DFT results

We ran r2SCAN on polar orthorhombic (Pca21) ZrO2 ((101) film at +2% biaxial strain, uniform polarization reversal with the polar and spacer layers swapping roles) (remark: the same calculation in r2SCAN+rVV10 missed its lab check; real films switch at far lower fields) and found that its forward intrinsic coercive field (maximum-slope estimate from the switching path) is 6.7 MV/cm and its intrinsic coercive field from the maximum slope of the switching path, backward is 6.7 MV/cm.
When the polar Pca2₁ phase of HfO2 with 6.25 cat.% Gd and compensating vacancies on 1.56% of O sites ((111) film at -1% biaxial strain, one quasi-random Hf30Gd2O63 cell, uniform polarization reversal with the polar and spacer layers swapping roles) is calculated with r2SCAN+rVV10 (remark: this method missed its lab check; real films switch at far lower fields), the forward intrinsic coercive field (maximum-slope estimate from the switching path) is 14.3 MV/cm and the intrinsic coercive field from the maximum slope of the switching path, backward is 11.0 MV/cm.
When Ce-doped polar orthorhombic HfO2 (Pca2₁) with Ce on 12.5% of cation sites ((111) film at +2% biaxial strain, one quasi-random Hf28Ce4O64 cell, uniform polarization reversal through the tetragonal structure) is calculated with r2SCAN+rVV10 (remark: this method missed its lab check; real films switch at far lower fields), the forward intrinsic coercive field (maximum-slope estimate from the switching path) is 11.4 MV/cm and the intrinsic coercive field from the maximum slope of the switching path, backward is 12.1 MV/cm.
When Pca2₁ Hf0.5Zr0.5O2 with Ge on 3.12% and Ti on 3.12% of the cation sites (stress-free, one quasi-random Hf15Zr15GeTiO64 cell, uniform polarization reversal through the tetragonal structure) is calculated with LDA (remark: the same calculation in r2SCAN+rVV10 missed its lab check; real films switch at far lower fields), the forward intrinsic coercive field (maximum-slope estimate from the switching path) is 10.8 MV/cm and the intrinsic coercive field from the maximum slope of the switching path, backward is 12.1 MV/cm.
We ran LDA on wurtzite-type ZnO containing Al at 4.17% of cation sites and charge-balancing cation vacancies at 2.08% of cation sites (stress-free, one quasi-random Zn45Al2O48 cell, uniform polarization reversal through the layered hexagonal structure) (remark: the same calculation in r2SCAN+rVV10 missed its lab check; real films switch at far lower fields) and found that its forward intrinsic coercive field (maximum-slope estimate from the switching path) is 17.3 MV/cm and its intrinsic coercive field from the maximum slope of the switching path, backward is 19.0 MV/cm.
When ferroelectric orthorhombic (Pca2_1) Hf0.5Zr0.5O2 with 1.56% uncompensated oxygen vacancies (per O site) ((001) film at 0% biaxial strain, one quasi-random Hf16Zr16O63 cell, uniform polarization reversal with oxygen crossing the cation planes, through Pbcm) is calculated with r2SCAN (remark: the same calculation in r2SCAN+rVV10 missed its lab check; real films switch at far lower fields), the forward intrinsic coercive field (maximum-slope estimate from the switching path) is 16.2 MV/cm and the intrinsic coercive field from the maximum slope of the switching path, backward is 16.3 MV/cm.
We ran r2SCAN+rVV10 on the polar Pca2₁ phase of HfO2 with 6.25 cat.% Ag and compensating vacancies on 4.69% of O sites (stress-free, one quasi-random Hf30Ag2O61 cell, uniform polarization reversal through the tetragonal structure) (remark: this method missed its lab check; the tetragonal structure is no minimum here, so the path may pass by others; real films switch at far lower fields) and found that its forward intrinsic coercive field (maximum-slope estimate from the switching path) is 10.6 MV/cm and its intrinsic coercive field from the maximum slope of the switching path, backward is 6.2 MV/cm.
When the polar Pca2₁ phase of HfO2 with 12.5 cat.% Ho and compensating vacancies on 3.12% of O sites (stress-free, one quasi-random Hf28Ho4O62 cell, uniform polarization reversal with oxygen crossing the cation planes, through Pbcm) is calculated with PBEsol (remark: the same calculation in r2SCAN+rVV10 missed its lab check; real films switch at far lower fields), the forward intrinsic coercive field (maximum-slope estimate from the switching path) is 23.9 MV/cm and the intrinsic coercive field from the maximum slope of the switching path, backward is 29.3 MV/cm.
We ran PBEsol on wurtzite GaN co-doped with Be (8.33% of cation sites) and Sn (8.33% of cation sites) (stress-free, one quasi-random Ga40Be4Sn4N48 cell, uniform polarization reversal through the layered hexagonal structure) (remark: the same calculation in r2SCAN+rVV10 missed its lab check; real films switch at far lower fields) and found that its forward intrinsic coercive field (maximum-slope estimate from the switching path) is 32.3 MV/cm and its intrinsic coercive field from the maximum slope of the switching path, backward is 32.2 MV/cm.
When the polar Pca2₁ phase of Hf0.75Zr0.25O2 with 12.5 cat.% Sc and compensating vacancies on 3.12% of O sites (stress-free, one quasi-random Hf21Zr7Sc4O62 cell, uniform polarization reversal through the tetragonal structure) is calculated with PBEsol (remark: the same calculation in r2SCAN+rVV10 missed its lab check; real films switch at far lower fields), the forward intrinsic coercive field (maximum-slope estimate from the switching path) is 6.0 MV/cm and the intrinsic coercive field from the maximum slope of the switching path, backward is 5.5 MV/cm.
When polar orthorhombic (Pca21) HfO2 with Y on 6.25% of the cation sites and compensating vacancies on 1.56% of the O sites ((001) film at 0% biaxial strain, one quasi-random Hf30Y2O63 cell, uniform polarization reversal through the tetragonal structure) is calculated with r2SCAN+rVV10 (remark: this method missed its lab check; the tetragonal structure is no minimum here, so the path may pass by others; real films switch at far lower fields), the forward intrinsic coercive field (maximum-slope estimate from the switching path) is 14.7 MV/cm and the intrinsic coercive field from the maximum slope of the switching path, backward is 13.0 MV/cm.
When the polar Pca2₁ phase of Hf0.5Zr0.5O2 with 6.25 cat.% Er and compensating vacancies on 1.56% of O sites ((111) film at -2% biaxial strain, one quasi-random Hf15Zr15Er2O63 cell, uniform polarization reversal with oxygen crossing the cation planes, through Pbcm) is calculated with r2SCAN+rVV10 (remark: this method missed its lab check; real films switch at far lower fields), the forward intrinsic coercive field (maximum-slope estimate from the switching path) is 15.8 MV/cm and the intrinsic coercive field from the maximum slope of the switching path, backward is 14.4 MV/cm.
We ran LDA on wurtzite AlN co-doped with Mg (8.33% of cation sites) and Hf (8.33% of cation sites) ((0001) film at +2% biaxial strain, one quasi-random Al40Mg4Hf4N48 cell, uniform polarization reversal through the layered hexagonal structure) (remark: the same calculation in r2SCAN+rVV10 missed its lab check; real films switch at far lower fields) and found that its forward intrinsic coercive field (maximum-slope estimate from the switching path) is 17.9 MV/cm and its intrinsic coercive field from the maximum slope of the switching path, backward is 17.7 MV/cm.
We ran PBEsol on Pca2₁ Hf0.5Zr0.5O2 with La on 6.25% and Ta on 6.25% of the cation sites ((001) film at 0% biaxial strain, one quasi-random Hf14Zr14La2Ta2O64 cell, uniform polarization reversal with oxygen crossing the cation planes, through Pbcm) (remark: the same calculation in r2SCAN+rVV10 missed its lab check; real films switch at far lower fields) and found that its forward intrinsic coercive field (maximum-slope estimate from the switching path) is 16.5 MV/cm and its intrinsic coercive field from the maximum slope of the switching path, backward is 16.0 MV/cm.
We ran r2SCAN on Pca2₁ HfO2 with Sc on 6.25% and V on 6.25% of the cation sites (stress-free, one quasi-random Hf28Sc2V2O64 cell, uniform polarization reversal with oxygen crossing the cation planes, through Pbcm) (remark: the same calculation in r2SCAN+rVV10 missed its lab check; real films switch at far lower fields) and found that its forward intrinsic coercive field (maximum-slope estimate from the switching path) is 14.7 MV/cm and its intrinsic coercive field from the maximum slope of the switching path, backward is 14.0 MV/cm.
When wurtzite AlN co-doped with Mg (12.5% of cation sites) and W (4.17% of cation sites) (stress-free, one quasi-random Al40Mg6W2N48 cell, uniform polarization reversal through the layered hexagonal structure) is calculated with r2SCAN+rVV10 (remark: this method missed its lab check; real films switch at far lower fields), the forward intrinsic coercive field (maximum-slope estimate from the switching path) is 20.1 MV/cm and the intrinsic coercive field from the maximum slope of the switching path, backward is 20.7 MV/cm.